At the PET-MAD-S 1.6 (machine-learned potential) level, Al4P2SbAs (Pm) shows an Al2PAs–Al2PSb mixing energy (R3m endmembers as reference) of 14.15 meV atom⁻¹.